Calculated properties

Task: estimate the r²SCAN+rVV10 result for Nd₅AsTe₄ (R3̄m).
Answer: formation energy -1.74 eV/atom

Task: estimate the r²SCAN+U result for Na2Ni3O5 (P-1).
Answer: formation energy -1.29 eV/atom

Task: estimate the DFT-r2SCAN result for Ca₂AgGa₇ (P4̄m2).
Answer: formation energy -0.41 eV/atom

Q: What does r²SCAN+U give for RaMgCrF₇ (P2₁/c)?
A: The formation energy is -3.66 eV/atom.

Task: estimate the DFT-r2SCAN result for Ho2RuIr3 (P63/mmc).
Answer: formation energy -0.81 eV/atom

Q: What does DFT-r2SCAN give for Sc5ZrN6 (C2/m)?
A: The formation energy is -2.18 eV/atom.

Q: What does DFT-r2SCAN give for Fe₂Ga (Pnma)?
A: The formation energy is -0.10 eV/atom.

Q: What does DFT-r2SCAN give for Cu3Au-type VIr₃?
A: The formation energy is -0.54 eV/atom.

Task: estimate the DFT-r2SCAN result for Ag₃BO₃ (R32).
Answer: formation energy -0.97 eV/atom

Q: What does r²SCAN+rVV10 give for LiSnF3 (R3m)?
A: The formation energy is -2.73 eV/atom.

Q: What does DFT-r2SCAN give for Sr₄NiZn₃ (Pmm2)?
A: The formation energy is -0.14 eV/atom.

Task: estimate the DFT-HSE06 result for LiCaAl₃N₄ (I4₁/a).
Answer: formation energy -1.26 eV/atom

Task: estimate the DFT-r2SCAN result for Y₄Zn₃Ga (Pmm2).
Answer: formation energy -0.45 eV/atom

Q: What does r²SCAN+rVV10 give for Ag3SbSe2S2 (C2)?
A: The formation energy is -0.14 eV/atom.

Task: estimate the DFT-r2SCAN result for TaMo7 (Immm).
Answer: formation energy -0.07 eV/atom

Q: What does r²SCAN+rVV10 give for K2PtTe2 (Cmc21)?
A: The formation energy is -0.92 eV/atom.